Calculated properties

Q: What does DFT-HSE06 give for a thin (100)-oriented layer of KNa2VSe4 (about 11 Å thick, orientation given in the ordered crystal's axes, with tellurium in place of the outermost selenium)?
A: The conduction band minimum below the vacuum level is 4.39 eV.

Q: What does DFT-HSE06 give for the (10-11) surface of SrMg2P2O8 (P-3) (3.9 Å film)?
A: The conduction band minimum below the vacuum level is 2.02 eV.

Task: estimate the r²SCAN+D3(BJ) result for an ultrathin sheet of monoclinic Ti2Pt3S5Se5 (Cm) (1 ML) (remark: doubtful).
Answer: conduction band minimum below the vacuum level 5.16 eV

Q: What does vdW-DF2 give for an ultrathin sheet of monoclinic In2Ga2Se3Te (Pm) (3L) (remark: doubtful)?
A: The conduction band minimum below the vacuum level is 5.66 eV.

Task: estimate the HISS+SOC result for a (001)-oriented surface of monoclinic Ba4GeBr4 (C2/m) (d_slab = 10.0 Å).
Answer: conduction band minimum below the vacuum level 2.15 eV

Q: What does BEEF-vdW give for a (100)-oriented surface of tetragonal LaBiO2Te (I4mm) (d_slab = 6.1 Å)?
A: The conduction band minimum below the vacuum level is 4.45 eV.

Q: What does DFT-PBEsol give for a sheet of WMo4S4Se6 (remark: doubtful)?
A: The conduction band minimum below the vacuum level is 3.99 eV.

Task: estimate the r²SCAN+D4 result for the (010) surface of CdHg2SeTe2 (Cmc21) (11.7 Å film).
Answer: conduction band minimum below the vacuum level 4.44 eV

Task: estimate the DFT-PBEsol result for a (010)-oriented surface of orthorhombic Ge3O4 (Pbam) (d_slab = 8.4 Å).
Answer: conduction band minimum below the vacuum level 4.09 eV

Q: What does rSCAN give for the (100) surface of Al5P3As2 (C2) (17.6 Å film)?
A: The conduction band minimum below the vacuum level is 4.67 eV.

Q: What does DFT-PBEsol give for a (010)-oriented surface of orthorhombic CsCNSe (Pnma) (d_slab = 12.7 Å)?
A: The conduction band minimum below the vacuum level is 1.46 eV.

Q: What does GAM give for a (100)-oriented surface of tetragonal Ca4BiTe2Br (I4/mmm) (d_slab = 12.5 Å)?
A: The conduction band minimum below the vacuum level is 2.77 eV.

Q: What does DFT-r2SCAN give for a (11-20)-oriented surface of trigonal SrMg2As2 (P-3m1) (d_slab = 13.2 Å)?
A: The conduction band minimum below the vacuum level is 2.67 eV.

Q: What does DFT (LDA) give for a (100)-oriented surface of orthorhombic ordered Cd0.5Hg0.5S (Pna21) (d_slab = 14.3 Å)?
A: The conduction band minimum below the vacuum level is 5.24 eV.

Task: estimate the HSE12s result for a sheet of HfSn2S4Se2 (C2/m) (3 layers).
Answer: conduction band minimum below the vacuum level 5.44 eV

Task: estimate the HISS result for a titanium-on-indium substitution (Ti_In) in a sheet of InSbSe3 (substituted fraction x = 1/4) (remark: doubtful).
Answer: conduction band minimum below the vacuum level 4.86 eV

Task: estimate the DFT-PBEsol result for a (11-20)-oriented surface of hexagonal SrPdTe (P-6m2) (d_slab = 4.6 Å).
Answer: conduction band minimum below the vacuum level 2.78 eV

Task: estimate the r²SCAN+rVV10 result for a (010)-oriented surface of orthorhombic ordered Sn0.5Si0.5O2 (Cmmm) (d_slab = 12.9 Å).
Answer: conduction band minimum below the vacuum level 5.44 eV

Task: estimate the DFT (LDA) result for a (010)-oriented surface of monoclinic Pb5HgTe6 (C2/m) (d_slab = 20.3 Å).
Answer: conduction band minimum below the vacuum level 4.79 eV

Task: estimate the mTASK result for the (100) surface of CaCu2GeSe4 (I-42m) (15.2 Å film).
Answer: conduction band minimum below the vacuum level 2.95 eV

Task: estimate the HISS result for a (11-20)-oriented surface of trigonal Y2SSeH2 (P-3m1) (d_slab = 5.6 Å).
Answer: conduction band minimum below the vacuum level 2.67 eV

Task: estimate the rev-vdW-DF2 result for a (010)-oriented surface of monoclinic OsBiSe (P21/c) (d_slab = 12.8 Å).
Answer: conduction band minimum below the vacuum level 4.50 eV

Task: estimate the DFT-PBEsol result for the (100) surface of TeO2 (Ima2) (10.4 Å film) (remark: doubtful: the cells may differ in a second way, such as a distortion that only some of them made, so their differences needn't come from the stated change).
Answer: conduction band minimum below the vacuum level 4.19 eV

Task: estimate the DFT (LDA) result for a thin (001)-oriented layer of Mg2ZnO3 (film thickness ~13 Å, {100}-oriented with respect to the parent cubic axes, Cd in place of the outermost Zn).
Answer: conduction band minimum below the vacuum level 3.11 eV

Q: What does HSEsol+SOC give for the (100) surface of FrCdP (P4/nmm) (11.2 Å film)?
A: The conduction band minimum below the vacuum level is 2.64 eV.

Task: estimate the DFT-PBEsol result for a (100)-oriented surface of monoclinic Ba4SbI5 (C2/m) (d_slab = 10.1 Å).
Answer: conduction band minimum below the vacuum level 2.75 eV

Q: What does DFT-HSE06 give for a (010)-oriented surface of monoclinic Ca2HfPbO6 (P21/c) (d_slab = 8.7 Å)?
A: The conduction band minimum below the vacuum level is 3.98 eV.

Task: estimate the rVV10 result for an ultrathin sheet of monoclinic ZrSnPtS6 (Cm) (1 ML).
Answer: conduction band minimum below the vacuum level 5.34 eV

Q: What does DFT-r2SCAN give for a (110)-oriented surface of tetragonal Al2CO (aluminum monoxycarbide) (I-42d) (d_slab = 7.8 Å)?
A: The conduction band minimum below the vacuum level is 3.61 eV.

Task: estimate the WC result for a (110)-oriented surface of tetragonal RbCl2F (P4/mmm) (d_slab = 8.4 Å).
Answer: conduction band minimum below the vacuum level 3.76 eV

Q: What does DFT-HSE06 give for a (11-20)-oriented surface of rhombohedral Cd2HgZn2Se5 (R3m) (d_slab = 4.2 Å)?
A: The conduction band minimum below the vacuum level is 3.56 eV.

Q: What does DFT-PBEsol give for a (10-11)-oriented surface of rhombohedral MgMn2F6 (R-3) (d_slab = 9.2 Å)?
A: The conduction band minimum below the vacuum level is 3.10 eV.